| Compound | Functional | Remark | Result |
|---|---|---|---|
| Zn0.875Mg0.125S/Zn0.3125Cd0.6875S on Zn0.5625Mg0.4375S(001) | HSE06 with spin–orbit coupling | - | barrier height for electrons going from the first layer to the second layer -0.893 eV; barrier height for holes going from the first layer to the second layer -0.150 eV; computed band gap of the first layer 3.351 eV; computed band gap of the second layer 2.308 eV |
| N-terminated diamond(001) covered by Cd | r²SCAN with HSE06 band edges | this method failed its lab check | n-type Schottky barrier height 3.27 eV; p-type Schottky barrier height 2.03 eV |
| I4/mmm Sr$_2$ZnN$_2$(110)/P6$_3$mc CdSe(11-20) junction | r²SCAN+rVV10 with HSE06 band edges | - | barrier height for holes going from the film to the substrate 0.21 eV; barrier height for electrons going from the substrate to the film 0.37 eV |
| TiAl(101)–K-terminated cubic perovskite-type KMgF$_3$(001) interface | r²SCAN+rVV10 | the interface didn't stay intact | interface spacing 2.39 Å |
| I4/mcm SrS$_2$(112)/P6$_3$/mmc MoS$_2$(0001) junction | r²SCAN+rVV10 with HSE06 band edges | - | barrier height for holes going from the film to the substrate 0.86 eV; barrier height for electrons going from the substrate to the film 1.79 eV |
| SiGe(110) covered by Re$_3$B | r²SCAN with HSE06 band edges | this method failed its lab check | n-type Schottky barrier height 0.60 eV; p-type Schottky barrier height 0.43 eV |
| I-4 Zr3Te(101) on Fm-3m Li2Se(110) | r²SCAN+rVV10 with HSE06 band edges | this method failed a lab check: a barrier's change between two metals on one substrate | n-type Schottky barrier height 0.87 eV; p-type Schottky barrier height 2.81 eV |
| AlGaN$_2$(10-10) covered by V | r²SCAN with HSE06 band edges | this method failed its lab check | n-type Schottky barrier height 1.68 eV; p-type Schottky barrier height 2.51 eV |